Relaxed structures from a DFT study of an adlayer of NH on Ir(100)

They can include metastable forms and reference structures, such as a clean host or a free molecule. Learned potentials proposed many of the starting structures, and made any amorphous part.

A slab (H8Ir80N8), relaxed in rev-vdW-DF2 with the first 48 atoms held:
96
Lattice="10.9144 0 0 0 10.9144 0 0 0 25" pbc="T T F"
Ir 0 0 6
Ir 2.729 0 6
Ir 5.457 0 6
Ir 8.186 0 6
Ir 0 2.729 6
Ir 2.729 2.729 6
Ir 5.457 2.729 6
Ir 8.186 2.729 6
Ir 0 5.457 6
Ir 2.729 5.457 6
Ir 5.457 5.457 6
Ir 8.186 5.457 6
Ir 0 8.186 6
Ir 2.729 8.186 6
Ir 5.457 8.186 6
Ir 8.186 8.186 6
Ir 1.364 1.364 7.929
Ir 4.093 1.364 7.929
Ir 6.822 1.364 7.929
Ir 9.55 1.364 7.929
Ir 1.364 4.093 7.929
Ir 4.093 4.093 7.929
Ir 6.822 4.093 7.929
Ir 9.55 4.093 7.929
Ir 1.364 6.822 7.929
Ir 4.093 6.822 7.929
Ir 6.822 6.822 7.929
Ir 9.55 6.822 7.929
Ir 1.364 9.55 7.929
Ir 4.093 9.55 7.929
Ir 6.822 9.55 7.929
Ir 9.55 9.55 7.929
Ir 0 0 9.859
Ir 2.729 0 9.859
Ir 5.457 0 9.859
Ir 8.186 0 9.859
Ir 0 2.729 9.859
Ir 2.729 2.729 9.859
Ir 5.457 2.729 9.859
Ir 8.186 2.729 9.859
Ir 0 5.457 9.859
Ir 2.729 5.457 9.859
Ir 5.457 5.457 9.859
Ir 8.186 5.457 9.859
Ir 0 8.186 9.859
Ir 2.729 8.186 9.859
Ir 5.457 8.186 9.859
Ir 8.186 8.186 9.859
Ir 1.361 4.075 11.723
Ir 4.093 4.079 11.713
Ir 6.825 4.075 11.723
Ir 1.339 1.383 11.797
Ir 4.093 1.389 11.752
Ir 6.847 1.383 11.797
Ir 9.55 1.397 11.786
Ir 9.55 4.1 11.755
Ir 1.355 6.834 11.83
Ir 6.83 6.834 11.83
Ir 9.55 6.799 11.832
Ir 9.55 9.496 11.823
Ir 1.384 9.577 11.808
Ir 6.801 9.577 11.808
Ir 4.093 6.809 11.865
Ir 4.093 9.512 11.85
Ir 2.686 0.168 13.682
Ir 5.499 0.168 13.682
Ir 2.788 5.303 13.677
Ir 5.398 5.302 13.677
Ir 8.213 5.355 13.677
Ir 10.887 5.355 13.677
Ir 2.795 8.224 13.749
Ir 5.391 8.224 13.749
Ir 0.008 10.9 13.667
Ir 8.178 10.9 13.667
Ir 8.238 8.155 13.784
Ir 10.863 8.155 13.783
Ir 4.093 2.811 14.03
Ir 1.462 2.901 14.121
Ir 6.723 2.901 14.121
Ir 9.55 2.899 14.073
N 9.548 9.611 14.787
N 4.093 0.947 14.896
N 0.048 1.675 14.87
N 8.138 1.675 14.869
N 1.378 4.746 15.009
N 6.808 4.746 15.01
N 1.419 8.204 15.084
N 6.767 8.204 15.084
H 9.549 9.649 15.815
H 4.093 0.837 15.915
H 0.045 1.541 15.89
H 8.142 1.541 15.889
H 1.393 8.803 15.918
H 6.794 8.803 15.919
H 1.391 4.983 16.007
H 6.795 4.981 16.008

A slab (H8Ir80N8), relaxed in rev-vdW-DF2 with the first 48 atoms held:
96
Lattice="10.9144 0 0 0 10.9144 0 0 0 25" pbc="T T F"
Ir 0 0 6
Ir 2.729 0 6
Ir 5.457 0 6
Ir 8.186 0 6
Ir 0 2.729 6
Ir 2.729 2.729 6
Ir 5.457 2.729 6
Ir 8.186 2.729 6
Ir 0 5.457 6
Ir 2.729 5.457 6
Ir 5.457 5.457 6
Ir 8.186 5.457 6
Ir 0 8.186 6
Ir 2.729 8.186 6
Ir 5.457 8.186 6
Ir 8.186 8.186 6
Ir 1.364 1.364 7.929
Ir 4.093 1.364 7.929
Ir 6.822 1.364 7.929
Ir 9.55 1.364 7.929
Ir 1.364 4.093 7.929
Ir 4.093 4.093 7.929
Ir 6.822 4.093 7.929
Ir 9.55 4.093 7.929
Ir 1.364 6.822 7.929
Ir 4.093 6.822 7.929
Ir 6.822 6.822 7.929
Ir 9.55 6.822 7.929
Ir 1.364 9.55 7.929
Ir 4.093 9.55 7.929
Ir 6.822 9.55 7.929
Ir 9.55 9.55 7.929
Ir 0 0 9.859
Ir 2.729 0 9.859
Ir 5.457 0 9.859
Ir 8.186 0 9.859
Ir 0 2.729 9.859
Ir 2.729 2.729 9.859
Ir 5.457 2.729 9.859
Ir 8.186 2.729 9.859
Ir 0 5.457 9.859
Ir 2.729 5.457 9.859
Ir 5.457 5.457 9.859
Ir 8.186 5.457 9.859
Ir 0 8.186 9.859
Ir 2.729 8.186 9.859
Ir 5.457 8.186 9.859
Ir 8.186 8.186 9.859
Ir 1.364 1.364 11.773
Ir 4.093 1.364 11.832
Ir 6.821 1.364 11.773
Ir 9.55 1.365 11.832
Ir 1.364 4.093 11.832
Ir 4.093 4.093 11.773
Ir 6.822 4.093 11.832
Ir 9.55 4.093 11.773
Ir 1.364 6.822 11.773
Ir 4.093 6.821 11.831
Ir 6.822 6.822 11.773
Ir 9.551 6.822 11.832
Ir 6.822 9.55 11.832
Ir 1.364 9.55 11.832
Ir 4.093 9.55 11.773
Ir 9.55 9.55 11.773
Ir -0.001 0.001 13.713
Ir 2.727 -0.001 13.714
Ir 5.457 -0.001 13.714
Ir 8.185 0 13.714
Ir 0 2.729 13.714
Ir 2.728 2.729 13.714
Ir 5.457 2.729 13.714
Ir 8.186 2.729 13.714
Ir 0.001 5.457 13.714
Ir 2.73 5.458 13.713
Ir 5.457 5.457 13.714
Ir 8.186 5.457 13.714
Ir 0.001 8.187 13.714
Ir 2.729 8.185 13.713
Ir 5.457 8.185 13.713
Ir 8.186 8.186 13.714
N 4.093 1.364 14.787
N 9.55 1.364 14.786
N 1.363 4.092 14.787
N 6.821 4.093 14.787
N 4.093 6.821 14.786
N 9.55 6.821 14.787
N 1.365 9.551 14.787
N 6.822 9.55 14.787
H 4.093 1.364 15.815
H 9.55 1.364 15.813
H 1.363 4.091 15.814
H 6.82 4.093 15.814
H 4.093 6.82 15.813
H 9.549 6.821 15.815
H 1.366 9.55 15.814
H 6.822 9.551 15.814

A slab (H8Ir80N8), relaxed in rev-vdW-DF2 with the first 48 atoms held:
96
Lattice="10.9144 0 0 0 10.9144 0 0 0 25" pbc="T T F"
Ir 0 0 6
Ir 2.729 0 6
Ir 5.457 0 6
Ir 8.186 0 6
Ir 0 2.729 6
Ir 2.729 2.729 6
Ir 5.457 2.729 6
Ir 8.186 2.729 6
Ir 0 5.457 6
Ir 2.729 5.457 6
Ir 5.457 5.457 6
Ir 8.186 5.457 6
Ir 0 8.186 6
Ir 2.729 8.186 6
Ir 5.457 8.186 6
Ir 8.186 8.186 6
Ir 1.364 1.364 7.929
Ir 4.093 1.364 7.929
Ir 6.822 1.364 7.929
Ir 9.55 1.364 7.929
Ir 1.364 4.093 7.929
Ir 4.093 4.093 7.929
Ir 6.822 4.093 7.929
Ir 9.55 4.093 7.929
Ir 1.364 6.822 7.929
Ir 4.093 6.822 7.929
Ir 6.822 6.822 7.929
Ir 9.55 6.822 7.929
Ir 1.364 9.55 7.929
Ir 4.093 9.55 7.929
Ir 6.822 9.55 7.929
Ir 9.55 9.55 7.929
Ir 0 0 9.859
Ir 2.729 0 9.859
Ir 5.457 0 9.859
Ir 8.186 0 9.859
Ir 0 2.729 9.859
Ir 2.729 2.729 9.859
Ir 5.457 2.729 9.859
Ir 8.186 2.729 9.859
Ir 0 5.457 9.859
Ir 2.729 5.457 9.859
Ir 5.457 5.457 9.859
Ir 8.186 5.457 9.859
Ir 0 8.186 9.859
Ir 2.729 8.186 9.859
Ir 5.457 8.186 9.859
Ir 8.186 8.186 9.859
Ir 1.363 1.364 11.775
Ir 6.8 1.364 11.784
Ir 9.544 1.364 11.817
Ir 1.381 4.087 11.84
Ir 4.089 4.071 11.793
Ir 6.835 4.109 11.799
Ir 9.558 4.093 11.763
Ir 1.366 6.822 11.768
Ir 4.088 6.822 11.826
Ir 6.819 6.822 11.766
Ir 9.553 6.822 11.825
Ir 6.835 9.534 11.799
Ir 1.381 9.556 11.84
Ir 4.089 9.572 11.793
Ir 9.558 9.55 11.763
Ir 4.075 1.364 11.909
Ir 5.497 2.746 13.671
Ir 8.185 2.731 13.699
Ir 10.878 2.737 13.7
Ir 0.002 5.457 13.708
Ir 2.745 5.471 13.708
Ir 5.468 5.464 13.7
Ir 8.19 5.461 13.705
Ir 0.002 8.186 13.708
Ir 2.744 8.172 13.708
Ir 5.468 8.18 13.7
Ir 8.19 8.182 13.705
Ir 5.497 10.897 13.671
Ir 8.185 10.912 13.699
Ir 10.878 10.907 13.699
Ir 2.72 2.815 13.812
Ir 2.72 10.829 13.812
N 9.534 1.364 14.779
N 1.306 4.109 14.804
N 6.805 4.072 14.764
N 4.096 6.821 14.78
N 9.541 6.822 14.78
N 1.308 9.534 14.804
N 6.805 9.571 14.764
N 2.734 1.364 15.105
H 9.521 1.364 15.806
H 1.297 4.112 15.832
H 6.791 4.058 15.791
H 4.091 6.821 15.808
H 9.538 6.821 15.808
H 1.298 9.53 15.832
H 6.79 9.585 15.791
H 2.137 1.364 15.947

A slab (H8Ir80N8), relaxed in rev-vdW-DF2 with the first 48 atoms held:
96
Lattice="10.9144 0 0 0 10.9144 0 0 0 25" pbc="T T F"
Ir 0 0 6
Ir 2.729 0 6
Ir 5.457 0 6
Ir 8.186 0 6
Ir 0 2.729 6
Ir 2.729 2.729 6
Ir 5.457 2.729 6
Ir 8.186 2.729 6
Ir 0 5.457 6
Ir 2.729 5.457 6
Ir 5.457 5.457 6
Ir 8.186 5.457 6
Ir 0 8.186 6
Ir 2.729 8.186 6
Ir 5.457 8.186 6
Ir 8.186 8.186 6
Ir 1.364 1.364 7.929
Ir 4.093 1.364 7.929
Ir 6.822 1.364 7.929
Ir 9.55 1.364 7.929
Ir 1.364 4.093 7.929
Ir 4.093 4.093 7.929
Ir 6.822 4.093 7.929
Ir 9.55 4.093 7.929
Ir 1.364 6.822 7.929
Ir 4.093 6.822 7.929
Ir 6.822 6.822 7.929
Ir 9.55 6.822 7.929
Ir 1.364 9.55 7.929
Ir 4.093 9.55 7.929
Ir 6.822 9.55 7.929
Ir 9.55 9.55 7.929
Ir 0 0 9.859
Ir 2.729 0 9.859
Ir 5.457 0 9.859
Ir 8.186 0 9.859
Ir 0 2.729 9.859
Ir 2.729 2.729 9.859
Ir 5.457 2.729 9.859
Ir 8.186 2.729 9.859
Ir 0 5.457 9.859
Ir 2.729 5.457 9.859
Ir 5.457 5.457 9.859
Ir 8.186 5.457 9.859
Ir 0 8.186 9.859
Ir 2.729 8.186 9.859
Ir 5.457 8.186 9.859
Ir 8.186 8.186 9.859
Ir 1.362 4.061 11.747
Ir 4.075 4.094 11.719
Ir 6.822 4.077 11.735
Ir 9.539 4.106 11.721
Ir 1.355 1.374 11.766
Ir 4.093 1.393 11.768
Ir 6.841 1.377 11.798
Ir 9.541 1.389 11.782
Ir 1.354 6.82 11.837
Ir 6.83 6.83 11.832
Ir 9.55 6.815 11.822
Ir 9.557 9.5 11.827
Ir 1.388 9.56 11.788
Ir 6.81 9.573 11.807
Ir 4.087 6.827 11.851
Ir 4.108 9.528 11.865
Ir 8.195 0.001 13.665
Ir 2.757 0.096 13.748
Ir 5.517 0.15 13.681
Ir 10.893 0.053 13.669
Ir 2.767 5.289 13.677
Ir 5.375 5.324 13.67
Ir 10.891 5.345 13.665
Ir 8.232 5.369 13.689
Ir 5.398 8.205 13.748
Ir 8.231 8.149 13.794
Ir 2.796 8.234 13.753
Ir 10.849 8.153 13.788
Ir 4.05 2.877 14.019
Ir 9.489 2.952 14.029
Ir 6.641 2.85 14.107
Ir 1.065 2.653 14.152
N 8.143 1.718 14.849
N 9.545 9.588 14.788
N 4.158 1.026 14.888
N 1.351 4.535 14.918
N 1.307 0.84 14.989
N 6.793 4.72 14.972
N 1.408 8.183 15.081
N 6.761 8.194 15.093
H 9.563 9.624 15.817
H 4.164 0.923 15.909
H 8.168 1.626 15.874
H 1.362 4.729 15.924
H 1.385 8.736 15.947
H 6.782 8.776 15.94
H 1.298 0.687 16.005
H 6.782 4.94 15.973

A slab (H10Ir80N10), relaxed in rev-vdW-DF2 with the first 48 atoms held:
100
Lattice="10.9144 0 0 0 10.9144 0 0 0 25" pbc="T T F"
Ir 0 0 6
Ir 2.729 0 6
Ir 5.457 0 6
Ir 8.186 0 6
Ir 0 2.729 6
Ir 2.729 2.729 6
Ir 5.457 2.729 6
Ir 8.186 2.729 6
Ir 0 5.457 6
Ir 2.729 5.457 6
Ir 5.457 5.457 6
Ir 8.186 5.457 6
Ir 0 8.186 6
Ir 2.729 8.186 6
Ir 5.457 8.186 6
Ir 8.186 8.186 6
Ir 1.364 1.364 7.929
Ir 4.093 1.364 7.929
Ir 6.822 1.364 7.929
Ir 9.55 1.364 7.929
Ir 1.364 4.093 7.929
Ir 4.093 4.093 7.929
Ir 6.822 4.093 7.929
Ir 9.55 4.093 7.929
Ir 1.364 6.822 7.929
Ir 4.093 6.822 7.929
Ir 6.822 6.822 7.929
Ir 9.55 6.822 7.929
Ir 1.364 9.55 7.929
Ir 4.093 9.55 7.929
Ir 6.822 9.55 7.929
Ir 9.55 9.55 7.929
Ir 0 0 9.859
Ir 2.729 0 9.859
Ir 5.457 0 9.859
Ir 8.186 0 9.859
Ir 0 2.729 9.859
Ir 2.729 2.729 9.859
Ir 5.457 2.729 9.859
Ir 8.186 2.729 9.859
Ir 0 5.457 9.859
Ir 2.729 5.457 9.859
Ir 5.457 5.457 9.859
Ir 8.186 5.457 9.859
Ir 0 8.186 9.859
Ir 2.729 8.186 9.859
Ir 5.457 8.186 9.859
Ir 8.186 8.186 9.859
Ir 9.557 1.364 11.743
Ir 9.557 6.821 11.743
Ir 4.084 1.364 11.764
Ir 6.834 1.364 11.817
Ir 1.339 4.094 11.833
Ir 4.109 4.093 11.783
Ir 6.838 4.093 11.768
Ir 9.551 4.093 11.757
Ir 4.084 6.822 11.764
Ir 6.834 6.821 11.817
Ir 6.838 9.55 11.768
Ir 9.551 9.55 11.757
Ir 1.339 9.551 11.833
Ir 4.108 9.55 11.783
Ir 1.34 1.365 11.889
Ir 1.34 6.822 11.889
Ir 5.471 0.005 13.684
Ir 8.236 0.032 13.743
Ir 2.789 2.731 13.68
Ir 5.473 2.723 13.684
Ir 8.237 2.697 13.743
Ir 2.788 5.456 13.681
Ir 5.472 5.462 13.684
Ir 8.236 5.489 13.743
Ir 2.789 8.188 13.68
Ir 5.472 8.18 13.684
Ir 8.237 8.154 13.744
Ir 2.788 10.913 13.681
Ir 10.7 1.364 14.105
Ir 10.7 6.822 14.105
Ir 10.686 4.093 14.151
Ir 10.686 9.55 14.151
N 6.777 1.361 14.771
N 4.114 4.093 14.78
N 6.777 6.823 14.771
N 4.116 9.55 14.78
N 1.077 0.013 14.857
N 1.079 2.715 14.856
N 1.077 5.471 14.857
N 1.079 8.172 14.856
N 8.854 4.093 15.084
N 8.853 9.55 15.084
H 6.779 1.361 15.799
H 4.097 4.092 15.807
H 6.779 6.822 15.799
H 4.099 9.549 15.808
H 1.221 0.043 15.875
H 1.223 2.686 15.874
H 1.221 5.5 15.875
H 1.223 8.143 15.874
H 8.61 4.093 16.084
H 8.61 9.55 16.084

A slab (H10Ir80N10), relaxed in rev-vdW-DF2 with the first 48 atoms held:
100
Lattice="10.9144 0 0 0 10.9144 0 0 0 25" pbc="T T F"
Ir 0 0 6
Ir 2.729 0 6
Ir 5.457 0 6
Ir 8.186 0 6
Ir 0 2.729 6
Ir 2.729 2.729 6
Ir 5.457 2.729 6
Ir 8.186 2.729 6
Ir 0 5.457 6
Ir 2.729 5.457 6
Ir 5.457 5.457 6
Ir 8.186 5.457 6
Ir 0 8.186 6
Ir 2.729 8.186 6
Ir 5.457 8.186 6
Ir 8.186 8.186 6
Ir 1.364 1.364 7.929
Ir 4.093 1.364 7.929
Ir 6.822 1.364 7.929
Ir 9.55 1.364 7.929
Ir 1.364 4.093 7.929
Ir 4.093 4.093 7.929
Ir 6.822 4.093 7.929
Ir 9.55 4.093 7.929
Ir 1.364 6.822 7.929
Ir 4.093 6.822 7.929
Ir 6.822 6.822 7.929
Ir 9.55 6.822 7.929
Ir 1.364 9.55 7.929
Ir 4.093 9.55 7.929
Ir 6.822 9.55 7.929
Ir 9.55 9.55 7.929
Ir 0 0 9.859
Ir 2.729 0 9.859
Ir 5.457 0 9.859
Ir 8.186 0 9.859
Ir 0 2.729 9.859
Ir 2.729 2.729 9.859
Ir 5.457 2.729 9.859
Ir 8.186 2.729 9.859
Ir 0 5.457 9.859
Ir 2.729 5.457 9.859
Ir 5.457 5.457 9.859
Ir 8.186 5.457 9.859
Ir 0 8.186 9.859
Ir 2.729 8.186 9.859
Ir 5.457 8.186 9.859
Ir 8.186 8.186 9.859
Ir 1.364 1.364 11.8
Ir 4.08 1.377 11.779
Ir 6.822 1.364 11.788
Ir 9.562 1.353 11.78
Ir 1.364 4.093 11.809
Ir 4.104 4.107 11.825
Ir 6.822 4.093 11.809
Ir 9.539 4.079 11.825
Ir 1.364 6.821 11.8
Ir 4.081 6.833 11.78
Ir 6.821 6.822 11.788
Ir 9.563 6.809 11.779
Ir 9.539 9.537 11.825
Ir 1.364 9.55 11.809
Ir 4.104 9.563 11.825
Ir 6.822 9.55 11.809
Ir 2.651 0.043 13.713
Ir 5.512 0.025 13.75
Ir 0.079 2.685 13.715
Ir 2.663 2.76 13.707
Ir 5.503 2.783 13.737
Ir 0.066 5.426 13.707
Ir 8.14 5.403 13.737
Ir 2.65 5.501 13.714
Ir 0.078 8.143 13.713
Ir 2.662 8.217 13.706
Ir 5.503 8.241 13.738
Ir 8.131 8.161 13.75
Ir 0.067 10.883 13.707
Ir 8.14 10.859 13.738
Ir 8.13 2.704 13.75
Ir 5.513 5.482 13.751
N 6.818 1.367 14.78
N 6.825 6.819 14.78
N 4.036 0.112 15.081
N 9.607 2.615 15.08
N 4.029 2.835 15.098
N 9.614 5.351 15.097
N 4.036 5.571 15.08
N 9.608 8.074 15.081
N 4.03 8.293 15.098
N 9.613 10.808 15.098
H 4.052 0.983 15.667
H 9.589 1.743 15.665
H 4.026 3.693 15.691
H 9.617 4.492 15.691
H 4.054 6.444 15.665
H 9.591 7.203 15.668
H 4.027 9.151 15.691
H 9.616 9.949 15.691
H 6.814 1.369 15.809
H 6.828 6.818 15.809

A slab (H11Ir80N11), relaxed in rev-vdW-DF2 with the first 48 atoms held:
102
Lattice="10.9144 0 0 0 10.9144 0 0 0 25" pbc="T T F"
Ir 0 0 6
Ir 2.729 0 6
Ir 5.457 0 6
Ir 8.186 0 6
Ir 0 2.729 6
Ir 2.729 2.729 6
Ir 5.457 2.729 6
Ir 8.186 2.729 6
Ir 0 5.457 6
Ir 2.729 5.457 6
Ir 5.457 5.457 6
Ir 8.186 5.457 6
Ir 0 8.186 6
Ir 2.729 8.186 6
Ir 5.457 8.186 6
Ir 8.186 8.186 6
Ir 1.364 1.364 7.929
Ir 4.093 1.364 7.929
Ir 6.822 1.364 7.929
Ir 9.55 1.364 7.929
Ir 1.364 4.093 7.929
Ir 4.093 4.093 7.929
Ir 6.822 4.093 7.929
Ir 9.55 4.093 7.929
Ir 1.364 6.822 7.929
Ir 4.093 6.822 7.929
Ir 6.822 6.822 7.929
Ir 9.55 6.822 7.929
Ir 1.364 9.55 7.929
Ir 4.093 9.55 7.929
Ir 6.822 9.55 7.929
Ir 9.55 9.55 7.929
Ir 0 0 9.859
Ir 2.729 0 9.859
Ir 5.457 0 9.859
Ir 8.186 0 9.859
Ir 0 2.729 9.859
Ir 2.729 2.729 9.859
Ir 5.457 2.729 9.859
Ir 8.186 2.729 9.859
Ir 0 5.457 9.859
Ir 2.729 5.457 9.859
Ir 5.457 5.457 9.859
Ir 8.186 5.457 9.859
Ir 0 8.186 9.859
Ir 2.729 8.186 9.859
Ir 5.457 8.186 9.859
Ir 8.186 8.186 9.859
Ir 9.549 1.364 11.737
Ir 9.554 4.105 11.739
Ir 9.561 6.821 11.735
Ir 9.554 9.537 11.739
Ir 4.065 1.364 11.779
Ir 1.338 4.093 11.812
Ir 4.124 4.074 11.793
Ir 6.837 4.063 11.789
Ir 4.089 6.821 11.757
Ir 6.824 6.821 11.801
Ir 1.338 9.55 11.811
Ir 4.124 9.568 11.793
Ir 6.837 9.58 11.79
Ir 1.318 1.364 11.858
Ir 6.821 1.364 11.882
Ir 1.35 6.821 11.874
Ir 2.715 0.004 13.666
Ir 2.714 2.724 13.665
Ir 2.806 5.454 13.674
Ir 5.489 5.471 13.675
Ir 8.239 5.511 13.716
Ir 8.24 8.132 13.717
Ir 2.806 8.188 13.674
Ir 5.49 8.17 13.675
Ir 5.454 2.799 13.787
Ir 8.238 2.778 13.754
Ir 5.453 10.843 13.789
Ir 8.238 10.865 13.754
Ir 10.718 4.124 14.139
Ir 10.731 6.821 14.088
Ir 10.719 9.518 14.139
Ir 10.67 1.364 14.163
N 4.05 4.081 14.786
N 6.759 6.82 14.76
N 4.047 9.564 14.787
N 1.053 -0.001 14.896
N 1.053 2.729 14.896
N 1.11 5.485 14.858
N 1.11 8.157 14.858
N 5.469 1.364 15.14
N 8.818 1.364 15.07
N 8.894 4.181 15.075
N 8.895 9.462 15.075
H 4.698 1.365 15.829
H 4.023 4.081 15.815
H 6.768 6.82 15.787
H 4.019 9.565 15.815
H 1.204 2.73 15.913
H 1.244 5.512 15.878
H 1.244 8.13 15.878
H 1.205 10.912 15.913
H 8.529 1.364 16.057
H 8.641 4.17 16.073
H 8.642 9.473 16.073

A slab (H11Ir80N11), relaxed in rev-vdW-DF2 with the first 48 atoms held:
102
Lattice="10.9144 0 0 0 10.9144 0 0 0 25" pbc="T T F"
Ir 0 0 6
Ir 2.729 0 6
Ir 5.457 0 6
Ir 8.186 0 6
Ir 0 2.729 6
Ir 2.729 2.729 6
Ir 5.457 2.729 6
Ir 8.186 2.729 6
Ir 0 5.457 6
Ir 2.729 5.457 6
Ir 5.457 5.457 6
Ir 8.186 5.457 6
Ir 0 8.186 6
Ir 2.729 8.186 6
Ir 5.457 8.186 6
Ir 8.186 8.186 6
Ir 1.364 1.364 7.929
Ir 4.093 1.364 7.929
Ir 6.822 1.364 7.929
Ir 9.55 1.364 7.929
Ir 1.364 4.093 7.929
Ir 4.093 4.093 7.929
Ir 6.822 4.093 7.929
Ir 9.55 4.093 7.929
Ir 1.364 6.822 7.929
Ir 4.093 6.822 7.929
Ir 6.822 6.822 7.929
Ir 9.55 6.822 7.929
Ir 1.364 9.55 7.929
Ir 4.093 9.55 7.929
Ir 6.822 9.55 7.929
Ir 9.55 9.55 7.929
Ir 0 0 9.859
Ir 2.729 0 9.859
Ir 5.457 0 9.859
Ir 8.186 0 9.859
Ir 0 2.729 9.859
Ir 2.729 2.729 9.859
Ir 5.457 2.729 9.859
Ir 8.186 2.729 9.859
Ir 0 5.457 9.859
Ir 2.729 5.457 9.859
Ir 5.457 5.457 9.859
Ir 8.186 5.457 9.859
Ir 0 8.186 9.859
Ir 2.729 8.186 9.859
Ir 5.457 8.186 9.859
Ir 8.186 8.186 9.859
Ir 1.364 9.549 11.736
Ir 4.106 9.554 11.739
Ir 6.822 9.561 11.735
Ir 9.537 9.554 11.739
Ir 4.093 1.339 11.811
Ir 9.55 1.339 11.811
Ir 1.364 4.065 11.779
Ir 4.074 4.124 11.793
Ir 6.822 4.089 11.757
Ir 9.569 4.124 11.793
Ir 4.063 6.837 11.79
Ir 6.822 6.824 11.801
Ir 9.58 6.837 11.79
Ir 1.364 1.318 11.858
Ir 6.822 1.351 11.874
Ir 1.364 6.821 11.881
Ir 0.004 2.715 13.666
Ir 2.724 2.715 13.665
Ir 5.455 2.806 13.674
Ir 8.188 2.807 13.674
Ir 5.472 5.49 13.676
Ir 8.17 5.49 13.675
Ir 5.511 8.24 13.716
Ir 8.132 8.24 13.716
Ir 2.799 5.455 13.789
Ir 10.843 5.454 13.789
Ir 2.777 8.239 13.754
Ir 10.866 8.239 13.753
Ir 4.125 10.72 14.138
Ir 6.822 10.732 14.087
Ir 9.519 10.719 14.138
Ir 1.365 10.67 14.162
N 9.566 4.047 14.787
N 4.08 4.05 14.787
N 6.822 6.757 14.76
N 0 1.053 14.896
N 2.729 1.054 14.896
N 5.485 1.111 14.858
N 8.158 1.111 14.858
N 1.364 5.473 15.141
N 1.364 8.818 15.07
N 4.181 8.896 15.074
N 9.462 8.896 15.074
H 4.079 4.022 15.815
H 9.567 4.019 15.815
H 1.364 4.705 15.834
H 6.822 6.766 15.788
H 2.731 1.204 15.913
H 5.512 1.244 15.878
H 8.132 1.244 15.878
H 10.912 1.204 15.913
H 1.364 8.527 16.057
H 4.17 8.644 16.072
H 9.473 8.643 16.072

A slab (H11Ir80N11), relaxed in rev-vdW-DF2 with the first 48 atoms held:
102
Lattice="10.9144 0 0 0 10.9144 0 0 0 25" pbc="T T F"
Ir 0 0 6
Ir 2.729 0 6
Ir 5.457 0 6
Ir 8.186 0 6
Ir 0 2.729 6
Ir 2.729 2.729 6
Ir 5.457 2.729 6
Ir 8.186 2.729 6
Ir 0 5.457 6
Ir 2.729 5.457 6
Ir 5.457 5.457 6
Ir 8.186 5.457 6
Ir 0 8.186 6
Ir 2.729 8.186 6
Ir 5.457 8.186 6
Ir 8.186 8.186 6
Ir 1.364 1.364 7.929
Ir 4.093 1.364 7.929
Ir 6.822 1.364 7.929
Ir 9.55 1.364 7.929
Ir 1.364 4.093 7.929
Ir 4.093 4.093 7.929
Ir 6.822 4.093 7.929
Ir 9.55 4.093 7.929
Ir 1.364 6.822 7.929
Ir 4.093 6.822 7.929
Ir 6.822 6.822 7.929
Ir 9.55 6.822 7.929
Ir 1.364 9.55 7.929
Ir 4.093 9.55 7.929
Ir 6.822 9.55 7.929
Ir 9.55 9.55 7.929
Ir 0 0 9.859
Ir 2.729 0 9.859
Ir 5.457 0 9.859
Ir 8.186 0 9.859
Ir 0 2.729 9.859
Ir 2.729 2.729 9.859
Ir 5.457 2.729 9.859
Ir 8.186 2.729 9.859
Ir 0 5.457 9.859
Ir 2.729 5.457 9.859
Ir 5.457 5.457 9.859
Ir 8.186 5.457 9.859
Ir 0 8.186 9.859
Ir 2.729 8.186 9.859
Ir 5.457 8.186 9.859
Ir 8.186 8.186 9.859
Ir 1.359 9.563 11.74
Ir 4.059 9.552 11.735
Ir 6.809 9.561 11.74
Ir 9.52 9.563 11.744
Ir 1.345 1.346 11.838
Ir 4.079 1.336 11.815
Ir 9.546 1.353 11.815
Ir 1.377 4.074 11.77
Ir 4.119 4.095 11.761
Ir 6.835 4.093 11.762
Ir 9.583 4.122 11.782
Ir 4.083 6.832 11.787
Ir 6.827 6.843 11.81
Ir 9.583 6.855 11.792
Ir 6.809 1.352 11.876
Ir 1.378 6.849 11.862
Ir 2.704 2.735 13.677
Ir 5.452 2.812 13.704
Ir 8.175 2.8 13.669
Ir 10.908 2.788 13.687
Ir 2.882 5.358 13.716
Ir 0.05 5.542 13.748
Ir 5.553 5.532 13.679
Ir 8.259 5.457 13.69
Ir 5.367 8.284 13.665
Ir 7.999 8.224 13.798
Ir 10.789 8.292 13.768
Ir 2.57 8.058 14.042
Ir 4.033 10.689 14.12
Ir 6.765 10.72 14.082
Ir 9.45 10.745 14.121
Ir 1.298 10.757 14.111
N 4 3.921 14.815
N 9.564 4.096 14.786
N 6.997 6.609 14.806
N 2.682 1.071 14.883
N 5.413 1.074 14.855
N 8.09 1.117 14.858
N 10.846 1.099 14.884
N 1.653 6.29 14.94
N 4.105 8.874 15.123
N 9.365 8.926 15.087
N 1.207 9.028 15.138
H 3.967 3.895 15.843
H 9.53 4.058 15.813
H 6.972 6.601 15.833
H 2.679 1.214 15.902
H 5.431 1.192 15.877
H 10.857 1.217 15.906
H 8.06 1.252 15.878
H 1.674 6.204 15.966
H 4.322 8.676 16.11
H 9.437 8.688 16.086
H 1.104 8.835 16.145
